Simulation summary

| Crystal | Symmetry | Functional | Incompressibility [GPa] |
|---|---|---|---|
| Ga3Ir2Ta10 | Pnnm | r²SCAN | 220 |
| ordered CuW0.5Mo0.5O4 | P1 | r²SCAN | 111 |